| Compound | Symmetry | Functional | Remark | ΔHf [eV atom⁻¹] |
|---|---|---|---|---|
| cesium tin cadmium iodide (Cs2SnCdI6) | P4/m, No. 83 | AM05 | doubtful: it includes the strain energy of another functional's geometry | -1.01 |
| SnPbSTe | R3m, No. 160 | DFT-PBE | - | -0.39 |